| Compound | Space group | Case | Theory | Result |
|---|---|---|---|---|
| HfTi2GeO8 | Imm2 | - | DSH | calculated minimum direct energy gap 4.052 eV |
| AgHg2InS4 | I-42m | +1% uniaxial strain along [001] | HSE | calculated minimum direct energy gap 0.914 eV; E_strain 0.218 meV/atom; σ (uniaxial, tension positive) 0.279 GPa |